DFT results

| Crystal | System | Method | Remark | Result |
|---|---|---|---|---|
| CH3CHCH adsorbed on Ru(10-15) | - | r2SCAN+rVV10//rev-vdW-DF2 | the same calculation in rev-vdW-DF2 missed its lab check | E_f (vs. CH4(g), H2(g)) 1.75 eV |
| CHOH adsorbed on Mo(110) already carrying 10.7 O adatoms per square nanometre | 1.12 nm² cell | rev-vdW-DF2 | this method missed its lab check on clean surfaces; the layer has a lower arrangement that the search missed | formation energy relative to CH4(g), H2O(g) and H2(g) 1.18 eV |